DFT results

orthorhombic Br2MnO2Ti in No. 25, (001) in-plane biaxial strain of +2% | rev-vdW-DF2 | distance from oxygen to the furthest atom in its first coordination sphere 2.121 Å | lattice strain perpendicular to the (001) planes -1.731 %